Simulation summary

ZrTiGe2O8 in Immm | RPA@r2SCAN (remark: doubtful: the cell and its end members may not have kept one structure) | TiGeO4–ZrGeO4 mixing energy (Cmmm endmembers as reference): 3.800 meV/atom